Computed values

Within DFT-r2SCAN, Ni_Al at the Σ5 (310)[001] STGB of CsCl-type RuAl (solute replacing Al at 0.9 Å from the GB plane, coverage of 1 atom per 0.84 nm²) (remark: not checked against measurements) is found to have an impurity segregation energy with respect to a substitutional lattice site in bulk RuAl (negative if bound) of -0.27 eV.